La3ZnCdSn2 (Imm2) was studied in HSE06 hybrid DFT (remark: doubtful: the cell and its end members may not have kept one structure), where its ΔE_mix vs. Immm La3Zn2Sn2 and Immm La3Cd2Sn2 equals 1.679 meV per atom.